Simulation summary

According to phonons at Γ and the response to a field (r2SCAN+rVV10), monoclinic SrGeSe2 in P21/c (temperature: 600, bands: hse06, carriers: electrons, doping: 19) has a static permittivity entered in the AMSET transport calculation of 13.9 and an effective polar-optical-phonon (POP) energy of 19 meV.
At the phonons at Γ and the response to a field (r2SCAN+rVV10) level, hexagonal CeOBr2 in P63/mmc shows a static permittivity entered in the AMSET transport calculation of 23.0 and an effective polar-optical-phonon (POP) energy of 35 meV.
At the r²SCAN level, the (010) surface of NdMg4Ga2 in Cmmm shows a work function of 3.79 eV.
According to r2SCAN+rVV10, orthorhombic Ag2SnSeS2 in Cmc21 has an εs of 11.6.
According to r2SCAN+rVV10, orthorhombic Na2PdO2 in Immm has a lattice thermal conductivity along the a axis at 300 K from the Boltzmann transport equation with r2SCAN of 48.09 W/(m·K), a κph(300 K) parallel to b from the Peierls–Boltzmann equation at the r²SCAN level of 12.70 W/(m·K), a c-axis κ_lat at 300 K from first-principles Boltzmann transport (r²SCAN) of 8.98 W/(m·K), a phonon mean free path at which the normalized cumulative κL reaches 0.5 (BTE with r2SCAN, T = 300 K) of 49.4 nm, an isotope-pure κph at T = 300 K, averaged over directions (BTE, r2SCAN) of 23.83 W/(m·K) and a 4-phonon to total scattering rate ratio for heat-carrying modes (phonon BTE, r2SCAN, 300 K) of 12.3 %.
At the r²SCAN level, orthorhombic Zr2Al3 in Fdd2 shows a ⟨ε2^inter⟩ (λ = 800–2500 nm) of 27.3, a mean absorption cross section per unit volume of a small sphere in water at wavelengths from 700 to 1350 nm of 5.0 μm² per μm³ and a mean absorption cross section per unit volume of a small sphere in water at wavelengths from 400 to 700 nm of 13.5 μm² per μm³.
At the HSE level, orthorhombic CuGa3P2Se2 in Cmm2 shows a computed direct gap Eg^dir of 1.31 eV, a density of 4.81 g/cm^3 and an energy above the convex hull of competing phases of 44 meV atom⁻¹.
According to HSE, trigonal Zn3SeS2 in P3m1 has a mean atomic volume of 21.0 Å³/atom.
According to r²SCAN, orthorhombic HfIrCu in Cmcm has a density of 14.97 g/cm^3, an energy above the convex hull of competing phases of 27 meV atom⁻¹, a cohesive energy per atom of 6.47 eV per atom and a density of states at the Fermi level of 0.58 per eV per atom.
According to r2SCAN+U, orthorhombic Ni2Mn3O8 in Pmn21 has a net spin moment of 0.38 Bohr magnetons per atom.
At the r²SCAN level, tetragonal LaSc4Ag5 in P4/mmm shows a density of 6.72 g/cm^3, an energy above the convex hull of competing phases of 10 meV atom⁻¹, a cohesive energy per atom of 3.70 eV per atom and a density of states at the Fermi level of 0.71 per eV per atom.
According to DFT-LDA, the (20-1) surface of InGa2Te3 in C2/m has an ionisation energy of 5.10 eV.
At the strained cells' levels (r2SCAN, without spin-orbit coupling) level, rhombohedral CdGaSbS in R3m shows a deformation potential E_def of the valence band of 3.2 eV.
According to r²SCAN, the (010) facet of orthorhombic Fe2CoAl in Immm has a specific surface energy of 2.32 J/m^2.
According to r²SCAN, monoclinic LiNd2S3 in C2/m has a ΔR between polarizations at 633 nm of 4 points, a ⟨ε2^inter⟩ (λ = 800–2500 nm) of 1.2, a mean absorption cross section per unit volume of a small sphere in water at wavelengths from 700 to 1350 nm of 28.6 μm² per μm³ and a mean absorption cross section per unit volume of a small sphere in water at wavelengths from 400 to 700 nm of 4.3 μm² per μm³.
At the Boltzmann equation in the hybrid HSE06 level, InAlO2 in R-3m (temperature: 300) (remark: metallic, and in good metals electrons carry most of the heat; the lattice part leaves out scattering by electrons, so may be too high) shows an average lattice thermal conductivity at 300 K from the Boltzmann transport equation (HSE06) of 35.48 W/(m·K), a lowest directional lattice thermal conductivity at 300 K from the Boltzmann transport equation with HSE06 of 24.60 W/(m·K), a κph anisotropy ratio (max/min, 300 K, HSE06-BTE) of 1.66, a HSE06 mean relative line width of the phonon modes at 300 K from the Peierls-Boltzmann equation of 1.02 % and a coherence (tunnelling) conductivity normalised to total κL at 300 K (HSE06 + BTE) of 0.52 %.
At the r²SCAN level, the (105) facet of tetragonal ErRh2Si2 in I4/mmm shows a work function of 4.00 eV.
At the r2SCAN+rVV10 level, monoclinic BaSn2Bi in Cm shows a K0 of 34 GPa.
According to r²SCAN, rhombohedral CeB2C in R-3m has a K0 of 156 GPa.
According to r2SCAN+rVV10, cubic MgZn3S4 in P-43m has a maximum acousto-optic figure of merit M2 for longitudinal waves of 0.98 10⁻¹⁵ s³/kg, a largest Brillouin scattering figure of merit n⁷p²/ρv of 49.0 10⁻⁹ m² s/kg, a pressure coefficient of the mean refractive index of 0.83 10⁻³ per GPa and a stress-optical constant C_max of 16.91 per TPa.
According to r2SCAN+U, rhombohedral La3MoO6 in R-3 (remark: the magnetic order is undecided) has a largest site-resolved magnetic moment of 1.86 μB, a net magnetization of 0.00 T and a magnetic energy difference ΔE = E_other − EFM (lowest-energy other order) of -1 meV per magnetic atom.
At the r2SCAN, from the optical spectrum level, orthorhombic Sc3SeS2 in Immm shows a conduction-electron plasma energy of 5.25 eV.
At the r2SCAN+rVV10 level, trigonal WSeS (tungsten sulfoselenide) in P-3m1 shows a highest principal lattice thermal conductivity (LTC) at 300 K from an r2SCAN phonon BTE calculation of 81.39 W/(m·K).
At the r2SCAN+U level, tetragonal GaTaO4 (gallium tantalate) in I41md shows a K0 of 233 GPa.
According to HSE, monoclinic Cd2ZnSe2S in Cm has a computed band-gap energy of 1.87 eV.
According to r2SCAN+rVV10, triclinic Bi3NbO7 in P-1 has a K0 of 53 GPa.
According to HSE, rhombohedral MgB9N in R-3m has a net spin moment of 0.00 Bohr magnetons per atom.
According to r²SCAN, D024 TiPt3 in P63/mmc has a density of 17.44 g/cm^3, an energy above the convex hull of competing phases of -65 meV atom⁻¹, a cohesive energy per atom of 6.33 eV per atom and a density of states at the Fermi level of 0.23 per eV per atom.
At the r²SCAN level, orthorhombic Ca2Zn7Ga in Amm2 shows a net spin moment of 0.00 Bohr magnetons per atom.
According to r²SCAN, orthorhombic Cu3PTe2S2 in Pmn21 has a modulus of elasticity in shear of 28 GPa and a modulus of elasticity of 73 GPa.
At the GGA-PBEsol level, trigonal Fe7GaAl4 in P-3m1 shows a mean spin polarisation of the phonon-limited current of 76 %, a max. current spin polarization P_max over all directions (e–ph scattering only) of 83 %, a magnitude of the average transport spin polarization (electron–phonon scattering only) of 76 % and a lowest principal resistivity ρ_min at 300 K (phonon scattering only) of 19.11 μΩ-cm.
According to r²SCAN, rhombohedral MgMnTi2O6 in R3 has a mean atomic volume of 10.5 Å³/atom.